DFT results

r2SCAN predicts that NbRh₂ (space group #227) (in the unit cell of NbCo₂) has a mean nearest-neighbour distance of 2.495 Å and a Rh-site bond length averaged over the 6 nearest neighbours of 2.360 Å. PBEsol predicts that MnFe₂Pt₂Pd₅ (space group #99) (in the unit cell of MnFe₂Pt₂Ni₅) has a mean nearest-neighbour distance of 2.492 Å and a Pd-site bond length averaged over the 12 nearest neighbours of 2.566 Å. r2SCAN predicts that K₂Zr₂O₅ (space group #12) (in the unit cell of K₂Ti₂O₅) has a mean nearest-neighbour distance of 2.054 Å and a Zr-site bond length averaged over the 5 nearest neighbours of 1.998 Å. r2SCAN predicts that Ti₂RuCoSb₂ (space group #160) (in the unit cell of Ti₂FeCoSb₂) has a mean nearest-neighbour distance of 2.517 Å and a Ru-site bond length averaged over the 8 nearest neighbours of 2.604 Å. HSE06 gives CaFeOS (space group #4) (in the unit cell of CaFeOSe) a mean nearest-neighbour distance of 2.188 Å and a S-site bond length averaged over the 2 nearest neighbours of 2.513 Å. r2SCAN gives Cd₄Sb₂Se (space group #139) (in the unit cell of Cd₄Sb₂S) a mean nearest-neighbour distance of 2.645 Å and a Se-site bond length averaged over the 6 nearest neighbours of 2.633 Å. r2SCAN gives In3Ga2As5 (space group C2) (on the lattice of In3Ga2P5) a mean nearest-neighbour distance of 2.424 Å and an As-site bond length averaged over the 4 nearest neighbours of 2.479 Å. r2SCAN gives ScTi2AlO6 (space group R3) (on the lattice of ScTi2VO6) a mean nearest-neighbour distance of 1.984 Å and an Al-site bond length averaged over the 6 nearest neighbours of 1.960 Å. r2SCAN gives SbSO (space group #139) (in the unit cell of SbSeO) a mean nearest-neighbour distance of 2.232 Å and an avg. 1NN shell distance (S site) of 2.089 Å. r2SCAN gives Pb2Ga2O5 (space group Immm) (on the lattice of Pb2Al2O5) a mean nearest-neighbour distance of 1.914 Å and a Ga-site bond length averaged over the 3 nearest neighbours of 1.760 Å. r2SCAN predicts that Ba₃SrNi₂Sb₂O₁₂ (space group #115) (in the unit cell of Ba₃SrNi₂Bi₂O₁₂) has a mean nearest-neighbour distance of 2.183 Å and a Sb-site bond length averaged over the 6 nearest neighbours of 2.013 Å. PBEsol gives In2BiSb (space group P21/m) (+1.5% biaxial strain in the (100) plane, other dimensions held) a mean nearest-neighbour distance of 3.062 Å, a min. Sb–1NN distance of 3.041 Å and a longest Sb bond length in the first coordination shell of 3.051 Å. r2SCAN gives Pd₃Cu₂AgIn₂ (space group #160) (in the unit cell of Pd₃Au₂AgIn₂) a mean nearest-neighbour distance of 2.768 Å and an avg. 1NN shell distance (Cu site) of 2.914 Å. HSE06 predicts that AgCdGaTe₂Se (space group #9) (under biaxial strain of +3% in the (100) plane, other dimensions fixed) has a mean nearest-neighbour distance of 2.624 Å, a min. Cd–1NN distance of 2.746 Å and a longest Cd bond length in the first coordination shell of 2.959 Å. r2SCAN gives hexagonal WSi2 (space group P6222) (+2% uniaxial strain along [0001], other dimensions held) a mean nearest-neighbour distance of 2.602 Å, a min. W–1NN distance of 2.614 Å and a longest W bond length in the first coordination shell of 2.668 Å. r2SCAN gives TiV₃O₈ (space group #6) (shear strain of +3.6% between the [100] and [010] directions) a mean nearest-neighbour distance of 1.774 Å, a min. V–1NN distance of 1.681 Å and a longest V bond length in the first coordination shell of 1.942 Å.